Computed values

Task: estimate the r²SCAN result for V8N (P42/mnm).
Answer: elastic stiffness constant C11 302 GPa, elastic stiffness constant C12 180 GPa, elastic stiffness constant C13 156 GPa, elastic stiffness constant C33 343 GPa, elastic stiffness constant C44 50.8 GPa and elastic stiffness constant C66 81.2 GPa